First-principles data

A two-dimensional crystal of HfSTe was studied in PBE+D3(BJ), where its density of states N(E) averaged over approximately E_F ± 0.2 eV equals 0.221 states/eV per atom.

2H-tungsten(IV) selenide was studied in GFN1-xTB (tight binding), where its electron effective mass equals 0.56 m₀.

A two-dimensional crystal of WSeTe was studied in rVV10, where its formation energy per atom equals -0.09 eV per atom.

Within PBE, Na₂Bi₂S₃Te (Cm) is found to have an electron effective mass of 0.22 m₀.

CuPt intermetallic (P4/mmm) (superlattice with 3/3 periodicity) was studied in PBE, where its calculated energy band gap equals 0.00 eV.

Within PBE, scandium orthoniobate (Cmmm) is found to have an average volume per atom of 12.1 Å³ per atom.

Within PBEsol, BaAl₄ intermetallic (I4/mmm) is found to have an average volume per atom of 23.0 Å³ per atom.

Within r2SCAN+rVV10, a two-dimensional crystal of iron dibromide (two stacked monolayers, same orientation, bromine above deeper-lying bromine) is found to have a vacuum work function of 5.26 eV.

Within PET-OMat-S (machine-learned potential), HfZrNb2N4 (Pmm2) (1 + 1 superlattice) is found to have a formation energy per atom of -1.41 eV per atom.

PbSnSTe (R3m) was studied in mBJ, where its hole effective mass (harmonic mean over directions) equals 0.153 m₀.

lithium tetraselenophosphate (I4̄2m) was studied in PBE, where its electron effective mass equals 1.08 m₀.

Within PET-OMat-S+D3(BJ) (machine-learned potential), a two-dimensional crystal of indium gallium sulfide (InGaS₂) (2L, θ = 180°, S atop Ga) is found to have an interlayer binding energy of the bilayer of 0.284 J m-2.